Relaxed structures from a DFT study of O2 adsorbed on Ru(0001) precovered with 9.8 CO per nm²

They can include metastable forms and reference structures, such as a clean host or a free molecule. Learned potentials proposed many of the starting structures, and made any amorphous part.

A slab (C10O12Ru64), relaxed in rev-vdW-DF2 with the first 32 atoms held:
86
Lattice="10.8425 0 0 -5.4212 9.3898 0 0 0 22.5" pbc="T T F"
Ru 0 1.565 6
Ru 2.711 1.565 6
Ru 5.421 1.565 6
Ru 8.132 1.565 6
Ru -1.355 3.912 6
Ru 1.355 3.912 6
Ru 4.066 3.912 6
Ru 6.777 3.912 6
Ru -2.711 6.26 6
Ru 0 6.26 6
Ru 2.711 6.26 6
Ru 5.421 6.26 6
Ru -4.066 8.607 6
Ru -1.355 8.607 6
Ru 1.355 8.607 6
Ru 4.066 8.607 6
Ru 1.355 0.783 8.138
Ru 4.066 0.783 8.138
Ru 6.777 0.783 8.138
Ru 9.487 0.783 8.138
Ru 0 3.13 8.138
Ru 2.711 3.13 8.138
Ru 5.421 3.13 8.138
Ru 8.132 3.13 8.138
Ru -1.355 5.477 8.138
Ru 1.355 5.477 8.138
Ru 4.066 5.477 8.138
Ru 6.777 5.477 8.138
Ru -2.711 7.825 8.138
Ru 0 7.825 8.138
Ru 2.711 7.825 8.138
Ru 5.421 7.825 8.138
Ru 2.713 1.549 10.238
Ru 8.138 1.549 10.24
Ru 5.427 1.57 10.238
Ru -2.713 6.245 10.243
Ru 2.722 6.244 10.244
Ru 5.427 6.245 10.247
Ru -4.053 8.611 10.231
Ru 4.061 8.612 10.234
Ru 0.009 1.563 10.27
Ru -1.344 3.912 10.252
Ru 1.353 3.913 10.254
Ru 4.086 3.909 10.252
Ru 6.765 3.909 10.253
Ru 0.006 6.254 10.258
Ru -1.347 8.608 10.263
Ru 1.36 8.607 10.259
Ru 5.424 7.843 12.343
Ru 1.36 0.776 12.387
Ru 4.039 0.772 12.423
Ru 6.806 0.771 12.428
Ru 9.486 0.778 12.381
Ru -0.002 3.118 12.351
Ru 2.702 3.127 12.359
Ru 5.42 3.142 12.398
Ru 8.146 3.124 12.361
Ru -1.302 5.465 12.397
Ru 1.3 5.464 12.397
Ru 4.092 5.457 12.412
Ru 6.757 5.457 12.414
Ru -2.727 7.849 12.412
Ru 0.005 7.798 12.35
Ru 2.73 7.849 12.418
C 0.021 1.538 13.822
C 5.434 1.451 13.878
C 5.424 4.777 13.943
C -2.852 6.335 13.877
C 2.871 6.34 13.879
O 0.005 5.721 14.03
C -2.452 9.248 13.969
C 2.424 9.214 13.98
O -0.003 7.161 14.216
C 2.673 3.164 14.282
C 8.171 3.156 14.283
C 5.425 7.903 14.27
O -0.004 1.631 15.004
O 2.753 6.249 15.048
O -2.744 6.257 15.048
O 5.42 1.563 15.053
O 5.426 4.714 15.118
O -2.555 9.293 15.137
O 2.529 9.271 15.146
O 2.662 3.179 15.428
O 8.18 3.17 15.43
O 5.425 7.931 15.416

A slab (C10O12Ru64), relaxed in rev-vdW-DF2 with the first 32 atoms held:
86
Lattice="10.8425 0 0 -5.4212 9.3898 0 0 0 22.5" pbc="T T F"
Ru 0 1.565 6
Ru 2.711 1.565 6
Ru 5.421 1.565 6
Ru 8.132 1.565 6
Ru -1.355 3.912 6
Ru 1.355 3.912 6
Ru 4.066 3.912 6
Ru 6.777 3.912 6
Ru -2.711 6.26 6
Ru 0 6.26 6
Ru 2.711 6.26 6
Ru 5.421 6.26 6
Ru -4.066 8.607 6
Ru -1.355 8.607 6
Ru 1.355 8.607 6
Ru 4.066 8.607 6
Ru 1.355 0.783 8.138
Ru 4.066 0.783 8.138
Ru 6.777 0.783 8.138
Ru 9.487 0.783 8.138
Ru 0 3.13 8.138
Ru 2.711 3.13 8.138
Ru 5.421 3.13 8.138
Ru 8.132 3.13 8.138
Ru -1.355 5.477 8.138
Ru 1.355 5.477 8.138
Ru 4.066 5.477 8.138
Ru 6.777 5.477 8.138
Ru -2.711 7.825 8.138
Ru 0 7.825 8.138
Ru 2.711 7.825 8.138
Ru 5.421 7.825 8.138
Ru 0.005 1.55 10.248
Ru 2.705 1.555 10.225
Ru 8.147 1.556 10.223
Ru 5.426 6.265 10.225
Ru -4.073 8.607 10.247
Ru -1.342 8.614 10.248
Ru 1.352 8.617 10.247
Ru 4.08 8.605 10.246
Ru 5.426 1.549 10.262
Ru -1.372 3.913 10.258
Ru 1.379 3.916 10.256
Ru 4.062 3.913 10.262
Ru 6.79 3.911 10.261
Ru -2.711 6.241 10.254
Ru 2.719 6.239 10.254
Ru 0.004 6.261 10.256
Ru 0 3.12 12.349
Ru 5.423 3.127 12.283
Ru -2.71 7.818 12.344
Ru 2.708 7.817 12.343
Ru 1.341 0.755 12.405
Ru 4.082 0.788 12.426
Ru 6.755 0.788 12.428
Ru 9.499 0.759 12.413
Ru 2.721 3.149 12.418
Ru 8.119 3.15 12.42
Ru 4.046 5.444 12.423
Ru 6.787 5.446 12.428
Ru -1.318 5.456 12.375
Ru 1.315 5.459 12.38
Ru 0.003 7.826 12.377
Ru 5.424 7.841 12.399
C 10.805 0.013 13.932
C 8.16 1.53 13.885
C 2.725 1.564 13.879
C 5.433 6.191 13.882
C 5.428 0.542 13.999
C 7.834 4.538 13.976
C 2.981 4.553 13.969
O -0.004 5.724 14.018
O -0.01 7.133 14.231
C -0.001 3.078 14.276
C -2.699 7.795 14.27
C 2.683 7.78 14.269
O 2.671 1.559 15.059
O 8.166 1.555 15.066
O 2.845 4.605 15.134
O 7.977 4.592 15.14
O 5.413 6.262 15.06
O 5.411 9.372 15.108
O 5.419 0.442 15.165
O -0.002 3.058 15.421
O -2.714 7.79 15.415
O 2.693 7.771 15.414

A slab (C10O12Ru64), relaxed in rev-vdW-DF2 with the first 32 atoms held:
86
Lattice="10.8425 0 0 -5.4212 9.3898 0 0 0 22.5" pbc="T T F"
Ru 0 1.565 6
Ru 2.711 1.565 6
Ru 5.421 1.565 6
Ru 8.132 1.565 6
Ru -1.355 3.912 6
Ru 1.355 3.912 6
Ru 4.066 3.912 6
Ru 6.777 3.912 6
Ru -2.711 6.26 6
Ru 0 6.26 6
Ru 2.711 6.26 6
Ru 5.421 6.26 6
Ru -4.066 8.607 6
Ru -1.355 8.607 6
Ru 1.355 8.607 6
Ru 4.066 8.607 6
Ru 1.355 0.783 8.138
Ru 4.066 0.783 8.138
Ru 6.777 0.783 8.138
Ru 9.487 0.783 8.138
Ru 0 3.13 8.138
Ru 2.711 3.13 8.138
Ru 5.421 3.13 8.138
Ru 8.132 3.13 8.138
Ru -1.355 5.477 8.138
Ru 1.355 5.477 8.138
Ru 4.066 5.477 8.138
Ru 6.777 5.477 8.138
Ru -2.711 7.825 8.138
Ru 0 7.825 8.138
Ru 2.711 7.825 8.138
Ru 5.421 7.825 8.138
Ru 0.003 1.541 10.246
Ru 2.706 1.572 10.22
Ru 8.133 1.559 10.242
Ru 0.009 6.264 10.227
Ru 5.418 6.255 10.212
Ru -4.069 8.606 10.24
Ru 4.086 8.608 10.244
Ru 5.427 1.546 10.258
Ru -1.372 3.917 10.268
Ru 1.374 3.91 10.264
Ru 4.065 3.907 10.252
Ru 6.793 3.915 10.257
Ru -2.711 6.239 10.263
Ru 2.72 6.244 10.259
Ru -1.337 8.609 10.26
Ru 1.342 8.619 10.257
Ru 9.468 0.768 12.336
Ru 8.127 3.104 12.349
Ru -2.702 7.811 12.344
Ru 1.336 0.751 12.419
Ru 4.083 0.777 12.434
Ru 6.792 0.776 12.359
Ru -0.023 3.086 12.366
Ru 2.709 3.141 12.39
Ru 5.445 3.116 12.382
Ru -1.34 5.426 12.421
Ru 1.321 5.429 12.4
Ru 4.039 5.447 12.417
Ru 6.795 5.451 12.418
Ru 0.016 7.831 12.43
Ru 5.423 7.843 12.405
Ru 2.716 7.851 12.358
C 5.296 0.299 13.94
C 2.684 1.504 13.871
C 2.834 4.793 13.932
C 8.031 4.799 13.908
C 5.41 6.284 13.873
C -5.282 9.3 13.921
O 0.011 5.662 14.017
C -0.091 2.987 14.285
C 5.463 3.191 14.301
O 0.022 7.067 14.254
C -2.673 7.805 14.273
C 2.708 7.942 14.278
O 5.529 0.244 15.09
O 2.685 1.601 15.05
O 8.141 4.63 15.069
O 2.696 4.748 15.099
O 5.414 6.288 15.056
O 5.384 9.385 15.082
O -0.122 2.946 15.431
O 5.461 3.241 15.447
O -2.675 7.812 15.419
O 2.72 7.983 15.425

A slab (C10O12Ru64), relaxed in rev-vdW-DF2 with the first 32 atoms held:
86
Lattice="10.8425 0 0 -5.4212 9.3898 0 0 0 22.5" pbc="T T F"
Ru 0 1.565 6
Ru 2.711 1.565 6
Ru 5.421 1.565 6
Ru 8.132 1.565 6
Ru -1.355 3.912 6
Ru 1.355 3.912 6
Ru 4.066 3.912 6
Ru 6.777 3.912 6
Ru -2.711 6.26 6
Ru 0 6.26 6
Ru 2.711 6.26 6
Ru 5.421 6.26 6
Ru -4.066 8.607 6
Ru -1.355 8.607 6
Ru 1.355 8.607 6
Ru 4.066 8.607 6
Ru 1.355 0.783 8.138
Ru 4.066 0.783 8.138
Ru 6.777 0.783 8.138
Ru 9.487 0.783 8.138
Ru 0 3.13 8.138
Ru 2.711 3.13 8.138
Ru 5.421 3.13 8.138
Ru 8.132 3.13 8.138
Ru -1.355 5.477 8.138
Ru 1.355 5.477 8.138
Ru 4.066 5.477 8.138
Ru 6.777 5.477 8.138
Ru -2.711 7.825 8.138
Ru 0 7.825 8.138
Ru 2.711 7.825 8.138
Ru 5.421 7.825 8.138
Ru 0.012 1.558 10.233
Ru 5.425 1.559 10.242
Ru 4.081 3.918 10.242
Ru 6.773 3.914 10.236
Ru 5.424 6.244 10.242
Ru -2.703 6.258 10.243
Ru 2.719 6.256 10.23
Ru 2.73 1.548 10.255
Ru 8.133 1.538 10.264
Ru -1.331 3.924 10.262
Ru 1.351 3.924 10.259
Ru 0.011 6.249 10.257
Ru -4.042 8.599 10.255
Ru -1.36 8.61 10.261
Ru 1.371 8.603 10.257
Ru 4.053 8.605 10.259
Ru 2.717 3.113 12.341
Ru 8.131 3.131 12.34
Ru 5.438 7.827 12.342
Ru 1.385 0.765 12.351
Ru 4.043 0.76 12.354
Ru 6.796 0.764 12.437
Ru 9.505 0.811 12.396
Ru -0.017 3.1 12.394
Ru 5.424 3.155 12.413
Ru -1.329 5.468 12.434
Ru 1.33 5.464 12.417
Ru 4.091 5.463 12.423
Ru 6.758 5.463 12.411
Ru -0.023 7.838 12.381
Ru -2.702 7.855 12.355
Ru 2.71 7.853 12.415
C 5.515 1.634 13.845
C -2.72 6.148 13.841
C 0.008 4.859 13.949
C 2.739 6.231 13.875
C 2.566 9.312 13.948
O -0.402 1.798 14.021
C 5.351 4.723 13.951
O 0.834 1.08 14.218
C 2.681 3.103 14.269
C 8.099 3.154 14.27
C -0.098 7.882 14.301
C 5.426 7.857 14.271
O 5.288 1.523 15.003
O -2.739 6.403 14.998
O 0.01 4.718 15.117
O 5.401 4.7 15.127
O 2.705 6.261 15.056
O 2.694 9.37 15.116
O 2.673 3.123 15.414
O 8.079 3.168 15.416
O -0.121 7.896 15.448
O 5.405 7.853 15.416

A slab (C10O12Ru64), relaxed in rev-vdW-DF2 with the first 32 atoms held:
86
Lattice="10.8425 0 0 -5.4212 9.3898 0 0 0 22.5" pbc="T T F"
Ru 0 1.565 6
Ru 2.711 1.565 6
Ru 5.421 1.565 6
Ru 8.132 1.565 6
Ru -1.355 3.912 6
Ru 1.355 3.912 6
Ru 4.066 3.912 6
Ru 6.777 3.912 6
Ru -2.711 6.26 6
Ru 0 6.26 6
Ru 2.711 6.26 6
Ru 5.421 6.26 6
Ru -4.066 8.607 6
Ru -1.355 8.607 6
Ru 1.355 8.607 6
Ru 4.066 8.607 6
Ru 1.355 0.783 8.138
Ru 4.066 0.783 8.138
Ru 6.777 0.783 8.138
Ru 9.487 0.783 8.138
Ru 0 3.13 8.138
Ru 2.711 3.13 8.138
Ru 5.421 3.13 8.138
Ru 8.132 3.13 8.138
Ru -1.355 5.477 8.138
Ru 1.355 5.477 8.138
Ru 4.066 5.477 8.138
Ru 6.777 5.477 8.138
Ru -2.711 7.825 8.138
Ru 0 7.825 8.138
Ru 2.711 7.825 8.138
Ru 5.421 7.825 8.138
Ru 0.006 1.551 10.242
Ru 2.717 1.561 10.24
Ru -1.358 3.914 10.243
Ru 1.371 3.913 10.242
Ru 6.781 3.909 10.247
Ru 2.719 6.247 10.244
Ru -2.705 6.258 10.248
Ru 4.081 8.606 10.243
Ru 5.429 1.55 10.259
Ru 8.134 1.558 10.26
Ru 4.063 3.917 10.254
Ru 0.007 6.261 10.259
Ru 5.428 6.256 10.26
Ru -4.071 8.608 10.254
Ru -1.338 8.608 10.259
Ru 1.345 8.613 10.26
Ru 0.005 3.126 12.341
Ru 1.333 0.769 12.43
Ru 4.101 0.762 12.357
Ru 6.74 0.759 12.363
Ru 9.508 0.765 12.417
Ru 5.416 3.098 12.371
Ru 2.712 3.154 12.427
Ru 8.13 3.169 12.396
Ru -1.391 5.459 12.395
Ru 1.382 5.465 12.42
Ru 4.04 5.468 12.415
Ru 6.817 5.454 12.381
Ru -2.685 7.843 12.372
Ru 2.694 7.835 12.36
Ru 0.002 7.867 12.363
Ru 5.415 7.851 12.415
C 8.228 1.552 13.822
C 0.061 6.179 13.824
C 5.398 6.272 13.845
C 2.629 1.609 13.852
O 8.128 4.697 13.935
C 2.722 4.685 13.955
C -5.386 9.385 13.956
C -0.019 3.138 14.269
C 5.438 3.068 14.292
C -2.646 7.837 14.292
C 2.661 7.855 14.282
O 2.821 1.503 15.016
O 8.043 1.558 14.993
O 5.481 6.225 15.024
O -0.04 6.339 14.994
O 2.719 4.693 15.133
O -5.409 9.381 15.133
O 8.127 4.697 15.236
O -0.029 3.143 15.415
O 5.442 3.064 15.438
O -2.64 7.835 15.439
O 2.654 7.859 15.43
